crystal	space group	method	result
AgCu₇	Pmmm, orthorhombic	Meep, on r2SCAN	image contrast of the mask's dense lines 94.5 %; mask's best-focus shift between two pitches 12.7 nm
ThCoSn	P-62m	r2SCAN+rVV10, from the optical spectrum	plasma frequency of the Drude term 2.15 eV
GeSb4S4	P-3m1	r2SCAN+D4	volume 25.6 Å³ per atom
Ti₃GeO₈	C222, orthorhombic	HSE	computed minimum direct energy gap 4.07 eV; mass per unit volume 4.29 g cm⁻³; E_hull (compound itself excluded from the hull) 27 meV/atom